Calculated properties

Crystal, Space group, Functional, m*_DOS (electrons) [m_0], 300 K effective density of conduction-band states NC [cm^-3], Energy offset of the second conduction band from the first [eV], Effective mass (holes) [m_0], Effective hole mass for density of states calculations [m_0], Effective density of states in the valence band at room temperature [cm^-3]
Y2CSe, R3m, DFT (r2SCAN), 0.95, 2.3e+19, 3.06, 0.68, 1.3, 3.9e+19